DFT results

Within AFQMC on the volume (with the RPA's size correction), rhombohedral Zr2MgYSrN5 [R3m] is found to have a V0 (AFQMC) of 13.28 Å³ per atom, a volume correction ΔV/V from AFQMC of -0.6 % and an AFQMC bulk modulus of 169 GPa.
Within AFQMC on the volume (with the RPA's size correction), rhombohedral SnThBa2O6 [R-3] is found to have a V0 (AFQMC) of 16.21 Å³ per atom, a volume correction ΔV/V from AFQMC of -0.1 % and an AFQMC bulk modulus of 133 GPa.
Within AFQMC on the volume (with the RPA's size correction), monoclinic In3F5 [Pm] is found to have a V0 (AFQMC) of 17.07 Å³ per atom, a volume correction ΔV/V from AFQMC of 0.6 % and an AFQMC bulk modulus of 60 GPa.